{"formula": "sapphire (Al2O3)", "case": "Mo_Al, net spin 2 μB at charge -1 and 1 μB at charge -2", "xc": "HSE", "total mass-weighted distortion ΔQ (-1/-2) [amu^½ Å]": 1.53, "maximum atomic displacement between charge states -1 and -2 [Å]": 0.13}
{"formula": "C", "sg": "Fd-3m", "case": "Sc on C's site, net spin 1 μB at charge 0 and 0 μB at charge -1", "xc": "r²SCAN", "total mass-weighted distortion ΔQ (0/-1) [amu^½ Å]": 2.60, "maximum atomic displacement between charge states 0 and -1 [Å]": 0.34}
{"formula": "HfSiO4", "sg": "I41/amd", "case": "Si on Hf's site, net spin 1 μB at charge +1 and 0 μB at charge 0", "xc": "DD-r²SCAN", "remark": "the same atoms are lower as another defect", "total mass-weighted distortion ΔQ (+1/0) [amu^½ Å]": 2.77, "maximum atomic displacement between charge states +1 and 0 [Å]": 0.15}
{"formula": "c-In2O3", "case": "v_In–Ga_In center, on the In site with 6 O neighbours at a mean 2.19 Å and the In site with 6 O neighbours at a mean 2.19 Å, net spin 1 μB at charge -2 and 0 μB at charge -3, in a metastable form at charge -3", "xc": "HISS", "remark": "one charge is never the lowest (negative U)", "total mass-weighted distortion ΔQ (-2/-3) [amu^½ Å]": 3.77, "maximum atomic displacement between charge states -2 and -3 [Å]": 0.24}
{"formula": "4H-SiC", "case": "Ti_Si–Be_Si center, on the hexagonal site of Si and the quasi-cubic site of Si, net spin 2 μB at charge 0 and 1 μB at charge -1", "xc": "HSE", "remark": "the spin is unsure", "total mass-weighted distortion ΔQ (0/-1) [amu^½ Å]": 0.98, "maximum atomic displacement between charge states 0 and -1 [Å]": 0.20}
{"formula": "A-La2O3", "case": "N_O, net spin 1 μB at charge +6 and 0 μB at charge +5, in a metastable form at charge +5", "xc": "HISS", "remark": "it has rearranged away from the named sites; one charge is never the lowest (negative U); an unsure charge correction", "total mass-weighted distortion ΔQ (+6/+5) [amu^½ Å]": 3.27, "maximum atomic displacement between charge states +6 and +5 [Å]": 0.16}
{"formula": "Si-I", "case": "Co_i–Zn_Si center, net spin 0 μB at charge +1 and 1 μB at charge 0", "xc": "HSE", "remark": "may be a broken-symmetry spin state; the spin is unsure", "total mass-weighted distortion ΔQ (+1/0) [amu^½ Å]": 1.47, "maximum atomic displacement between charge states +1 and 0 [Å]": 0.11}
{"formula": "MgO", "sg": "Fm-3m", "case": "Re on Mg's site, net spin 1 μB at charge 0 and 0 μB at charge -1", "xc": "r²SCAN", "total mass-weighted distortion ΔQ (0/-1) [amu^½ Å]": 1.12, "maximum atomic displacement between charge states 0 and -1 [Å]": 0.09}
{"formula": "near-interfacial H_i defect in the a-Al2O3/single-layer MoS2 heterostructure", "case": "5.7 Å into the amorphous Al2O3 from interface 2, bonded to 1 O at charge +1, bonded to 2 Al at charge -1", "xc": "HSE06+D3(BJ)", "remark": "one site in one model; one charge is only metastable; its depth differs with its charge; this method missed its lab check; includes rebonding", "mass-weighted distortion ΔQ (+1/-1) [amu^½ Å]": 7.8}
{"formula": "wurtzite ZnO", "case": "P_O, net spin 1 μB at charge 0 and 0 μB at charge -1", "xc": "DD-r²SCAN", "total mass-weighted distortion ΔQ (0/-1) [amu^½ Å]": 2.54, "maximum atomic displacement between charge states 0 and -1 [Å]": 0.13}
{"formula": "β-Si3N4", "sg": "P63/m", "case": "H_i–v_N center, on the N site with 3 Si neighbours at a mean 1.73 Å, net spin 1 μB at charge +1 and 0 μB at charge 0, in a metastable form at charge +1", "xc": "HISS", "remark": "one charge is never the lowest (negative U)", "total mass-weighted distortion ΔQ (+1/0) [amu^½ Å]": 2.89, "maximum atomic displacement between charge states +1 and 0 [Å]": 0.36}
{"formula": "diamond-cubic Ge", "case": "C_Ge–Bi_Ge center, net spin 0 μB at charge +1 and 1 μB at charge 0", "xc": "HISS", "total mass-weighted distortion ΔQ (+1/0) [amu^½ Å]": 3.47, "maximum atomic displacement between charge states +1 and 0 [Å]": 0.40}
{"formula": "ordered Hf0.5Zr0.5O2", "sg": "Pc", "case": "La_Hf, net spin 3 μB at charge +2 and 2 μB at charge +1", "xc": "DD-r²SCAN", "remark": "the same atoms are lower as another defect; the spin is unsure", "total mass-weighted distortion ΔQ (+2/+1) [amu^½ Å]": 3.18, "maximum atomic displacement between charge states +2 and +1 [Å]": 0.16}
{"formula": "α-quartz SiO2", "case": "H_i–v_O center, net spin 0 μB at charge +3 and 1 μB at charge +2", "xc": "HISS", "remark": "one charge is never the lowest (negative U); the pair isn't bound at some charges; an unsure charge correction", "total mass-weighted distortion ΔQ (+3/+2) [amu^½ Å]": 4.70, "maximum atomic displacement between charge states +3 and +2 [Å]": 0.51}
{"formula": "monoclinic HfO2", "case": "Li_i–Ti_Hf center, net spin 1 μB at charge +2 and 0 μB at charge +1", "xc": "HISS", "remark": "the same atoms are lower as another defect", "total mass-weighted distortion ΔQ (+2/+1) [amu^½ Å]": 3.18, "maximum atomic displacement between charge states +2 and +1 [Å]": 0.17}
{"formula": "cubic BAs", "sg": "F-43m", "case": "Ti_B, net spin 0 μB at charge +1 and 1 μB at charge 0, in a metastable form at charge 0", "xc": "r²SCAN", "remark": "it has rearranged away from the named sites", "total mass-weighted distortion ΔQ (+1/0) [amu^½ Å]": 2.55, "maximum atomic displacement between charge states +1 and 0 [Å]": 0.33}
{"formula": "Ga_Hf near the a-HfO2/a-InGa3Zn2O8 interface", "case": "5.8 Å into the amorphous HfO2 from interface 2, at a site bonded to 7 O", "xc": "HSE", "remark": "one site in one model; includes a wider rearrangement of the stack; involves a charge at which the stack's own anions bond to each other; this method missed its lab check; includes rebonding", "mass-weighted distortion ΔQ (+1/-1) [amu^½ Å]": 16.9}
{"formula": "In on Al's site near the interface of Al2O3 on As-terminated In0.5Ga0.5As(001)", "case": "5.1 Å into the amorphous Al2O3 from interface 1, the upper As-terminated (001) face of In0.5Ga0.5As against Al2O3, at a site bonded to 5 O", "xc": "HSE", "remark": "one site in one model; one charge is only metastable; the glass itself may hold the carrier; includes a wider rearrangement of the stack; not converged with the cell's size; this method missed its lab check; includes rebonding", "mass-weighted distortion ΔQ (0/-1) [amu^½ Å]": 25.4}
{"formula": "cubic BN", "sg": "F-43m", "case": "B_N, net spin 0 μB at charge +4 and 1 μB at charge +3", "xc": "HSE", "remark": "one charge is never the lowest (negative U); an unsure charge correction", "total mass-weighted distortion ΔQ (+4/+3) [amu^½ Å]": 1.89, "maximum atomic displacement between charge states +4 and +3 [Å]": 0.37}
{"formula": "O_i in the interfacial region of HfO2 on Ge(001)", "case": "5.9 Å into the amorphous HfO2 from interface 1, the upper (001) face of Ge against HfO2, bonded to 3 Hf + 1 O at charge 0, bonded to 3 Hf at charge -2", "xc": "HSE", "remark": "one site in one model; one charge is only metastable; includes a wider rearrangement of the stack; the defect moves or rebonds away from this site; its depth differs with its charge; this method missed its lab check; includes rebonding", "mass-weighted distortion ΔQ (0/-2) [amu^½ Å]": 27.5}
{"formula": "wurtzite AlN", "sg": "P63mc", "case": "v_N–Si_Al center, net spin 1 μB at charge -1 and 0 μB at charge -2, in a metastable form at charge -1", "xc": "HISS", "remark": "one charge is never the lowest (negative U)", "total mass-weighted distortion ΔQ (-1/-2) [amu^½ Å]": 2.76, "maximum atomic displacement between charge states -1 and -2 [Å]": 0.38}
{"formula": "cubic Y2O3", "case": "Ge_Y, on the Y site with 6 O neighbours at a mean 2.28 Å, net spin 1 μB at charge 0 and 0 μB at charge -1", "xc": "r²SCAN", "remark": "one charge is never the lowest (negative U)", "total mass-weighted distortion ΔQ (0/-1) [amu^½ Å]": 5.19, "maximum atomic displacement between charge states 0 and -1 [Å]": 0.62}
{"formula": "monoclinic ZnGaInO4", "sg": "P2/m", "case": "N_O–Mg_Zn center, with its cations ordered, on the O site with 2 Ga + 2 Zn neighbours at a mean 1.99 Å, net spin 2 μB at charge +3 and 1 μB at charge +2, in a metastable form at charge +3", "xc": "HSE", "remark": "one charge is never the lowest (negative U); the pair isn't bound at some charges", "total mass-weighted distortion ΔQ (+3/+2) [amu^½ Å]": 3.17, "maximum atomic displacement between charge states +3 and +2 [Å]": 0.19}
{"formula": "Al_Hf near the a-HfO2/a-Al2O3 interface", "case": "2.2 Å into the amorphous HfO2 from interface 2, at a site bonded to 6 O", "xc": "HSE", "remark": "one site in one model; involves a charge at which the stack's own anions bond to each other; not converged with the cell's size; this method missed its lab check; includes rebonding", "mass-weighted distortion ΔQ (+1/-1) [amu^½ Å]": 11.1}